Calculated properties

Within hybrid DFT (HSE06), Ga on the Si site in Mo4C3Si in Pmm2, No. 25 (substitution level 1/4) is found to have a mean density of states in a window of roughly ±0.4 eV centred on EF of 0.285 states/eV per atom.